{"compound": "CH₃C(CH)O* dissociation to CH₃CCH* + O* on the TiN(100) surface exposing both N and Ti", "method": "optB88-vdW//rev-vdW-DF2", "remark": "the same calculation in rev-vdW-DF2 missed its lab check", "activation barrier relative to the adsorbed reactant [eV]": 1.49}
{"compound": "HCO* dissociation to CO* + H* on the CoSi₂(110) surface exposing both Co and Si", "method": "RPBE//rev-vdW-DF2", "remark": "the saddle is mainly another motion than the bond's breaking", "activation barrier relative to the adsorbed reactant [eV]": 0.61}
{"compound": "Ti(CH₃CH(CH₂)CH₃)I3(ad) → TiI₃(ad) + CH₃CH(CH₂)CH₃(ad) (γ-TiAl(110) slab, Al termination)", "method": "RPBE//rev-vdW-DF2", "activation barrier relative to the adsorbed reactant [eV]": 0.27}
{"compound": "elementary step CHOH* + * → COH* + H* on Ru(101̄1)", "method": "r²SCAN+rVV10//rev-vdW-DF2", "remark": "the same calculation in rev-vdW-DF2 missed its lab check", "activation barrier relative to the adsorbed reactant [eV]": 0.05}
{"compound": "H-elimination step SiH₂N(C(CH₃)(NCH₃))(CH₃)(ad) → SiHN(C(CH₃)(NCH₃))(CH₃)(ad) + H(ad) on Ni(111)", "method": "optB88-vdW//rev-vdW-DF2", "remark": "the same calculation in rev-vdW-DF2 missed its lab check", "activation barrier relative to the adsorbed reactant [eV]": 0.15}
{"compound": "surface decomposition of CH₂CCHC* to CHCCHC* + H* on the Al termination of θ-CuAl₂(001)", "method": "rev-vdW-DF2", "remark": "this method missed its lab check; the surface itself rearranges", "activation barrier relative to the adsorbed reactant [eV]": 1.35}
{"compound": "the reaction Ta(HCl)(NH)Cl* → Ta(NH)Cl* + HCl* on N-terminated ε-TaN(10-11)", "method": "rev-vdW-DF2", "remark": "this method missed its lab check; only an estimate, as no saddle converged; a reactant or product has no intact minimum", "activation barrier relative to the adsorbed reactant [eV]": 0.36}
{"compound": "reaction Al(N(CH3)2)(acac)* → Al(acac)* + N(CH3)2* on Al-terminated RuAl(100)", "system": "acac: acetylacetonate", "method": "r²SCAN+rVV10//rev-vdW-DF2", "remark": "the same calculation in rev-vdW-DF2 missed its lab check", "activation barrier relative to the adsorbed reactant [eV]": 1.70}
{"compound": "CCCHCCC* → CHCCC* + C2* on Mo(321)", "method": "RPBE//rev-vdW-DF2", "activation barrier relative to the adsorbed reactant [eV]": 0.85}
{"compound": "reaction RhO(Cp)* → RhO* + (Cp)* on Rh(211)", "method": "rev-vdW-DF2", "remark": "this method missed its lab check; a bond is so stretched that an adsorbate may be little more than its pieces; the saddle has no imaginary mode on a rigid slab", "activation barrier relative to the adsorbed reactant [eV]": 0.27}
{"compound": "reaction AlH3(N(CH3)3)* → AlH3* + N(CH3)3* on Ir(111) precovered with 11.6 F per nm²", "system": "1.03 nm² surface supercell", "method": "optB88-vdW//rev-vdW-DF2", "remark": "the same calculation in rev-vdW-DF2 missed its lab check on clean surfaces' barriers; it may split as it lands; only an estimate, as no saddle converged", "activation barrier relative to the adsorbed reactant [eV]": 2.96}
{"compound": "CH₃CCHCCH₂* dissociation to CH₂CCHCCH₂* + H* on the RhAl(110) surface exposing both Al and Rh", "method": "r²SCAN+rVV10//rev-vdW-DF2", "remark": "the same calculation in rev-vdW-DF2 missed its lab check", "activation barrier relative to the adsorbed reactant [eV]": 0.41}
{"compound": "SiClN(CH₃)₂(ads) → N(CH₃)₂(ads) + SiCl(ads) on NiSi₂(111) with Si termination", "method": "optB88-vdW//rev-vdW-DF2", "remark": "the same calculation in rev-vdW-DF2 missed its lab check", "activation barrier relative to the adsorbed reactant [eV]": 0.38}
{"compound": "TiF₃* → TiF₂* + F* on the Si-terminated C54-TiSi₂(111) surface", "method": "optB88-vdW//rev-vdW-DF2", "remark": "the same calculation in rev-vdW-DF2 missed its lab check; the saddle has no imaginary mode on a rigid slab", "activation barrier relative to the adsorbed reactant [eV]": 0.61}
{"compound": "reaction AlCpI* → AlI* + (Cp)* on Al/Sc-terminated Al3Sc(111)", "method": "r²SCAN+rVV10//rev-vdW-DF2", "remark": "the same calculation in rev-vdW-DF2 missed its lab check", "activation barrier relative to the adsorbed reactant [eV]": 0.27}
{"compound": "CH₃NH* decomposition to CH₃* + NH* on an Si-terminated MnP-type RhSi(011) slab with axes labelled so that b < a < c", "method": "optB88-vdW//rev-vdW-DF2", "remark": "the same calculation in rev-vdW-DF2 missed its lab check", "activation barrier relative to the adsorbed reactant [eV]": 2.73}